Calculated properties

- Sn5Si9 (R3m): PET-OMAD-S (machine-learned potential) lowest optical phonon frequency at Γ (imaginary shown as negative) 29.01 cm^-1
- AlVO3 (R32), uniaxially strained by +3% along [11-20], zero transverse strain: MACE-MPA-0 (machine-learned potential) strain energy Es 8.479 meV atom⁻¹, uniaxial stress σ (positive in tension) 9.008 GPa